Calculated properties

AlPaBr6Cl2 (space group P1)
functional: r²SCAN
ΔEf: -1.59 eV/atom

Cs6Ag3Ta2SbTe8Se4 (space group Fddd), neutral Ag vacancy, Ag-rich
functional: r²SCAN+rVV10
formation enthalpy: 1.12 eV

Ca3V2O8 (space group R-3c)
functional: r²SCAN
calculated smallest valence-to-conduction band separation at the same k-point: 3.87 eV
measured: Ca3V2O8 (R3c): optical gap 3.5 eV (fundamental absorption boundary, optical absorption)

MgPdTeO6 (space group P4_2nm)
functional: DD-RSH-CAM with spin-orbit coupling
calculated E_gap: 3.01 eV

K3BiS4 (space group I-43m)
functional: HSE06
calculated smallest valence-to-conduction band separation at the same k-point: 2.16 eV

ZnV3O8 (space group Ima2)
functional: r²SCAN+U
remark: the magnetic order is undecided
magnetization M: 0.08 μ_B/atom

Hf2MnIr(101) surface (space group P4/mmm), spin polarization neglected
functional: r²SCAN
surface energy per unit area: 2.53 J/m2

ZnAl2As2Te (space group Cc)
functional: a search for surface states (r²SCAN)
calculated extent of unoccupied surface states into the band gap: 0.29 eV
calculated extension of filled surface states into the gap from the valence band edge: 0.00 eV
calculated portion of the bandgap spanned by surface states: 0.29 eV